Computed values

tetragonal ordered Hg0.5Zn0.5Te in I-42d, no. 122; r2SCAN+SOC (remark: The undoped crystal's own electrons and holes change the coefficient by 10 μV/K or more up to 10¹⁸ per cm³ at 600 K and up to 10¹⁹ at 900 K, and the second set's often at heavier doping and lower temperature too. Those values, of which some even have their sign reversed, hang on the gap, and on giving electrons and holes the same relaxation time. r2SCAN usually makes a gap too narrow. HSE06 gives these bands a gap of 0.79 eV); intrinsic conductivity per unit relaxation time (σ/τ) at T = 300 K 0.00080 ×10¹⁸ per Ω m s; intrinsic conductivity per unit relaxation time (σ/τ) at T = 600 K 0.075 ×10¹⁸ per Ω m s; intrinsic conductivity per unit relaxation time (σ/τ) at T = 900 K 0.40 ×10¹⁸ per Ω m s
tetragonal HfCuSiAs in P4/nmm, no. 129; r2SCAN; mean αL (100 K) 7.0 ppm/K; mean αL (200 K) 10.0 ppm/K; mean αL (300 K) 10.8 ppm/K; mean αL (400 K) 11.2 ppm/K; mean αL (500 K) 11.3 ppm/K; mean αL (700 K) 11.5 ppm/K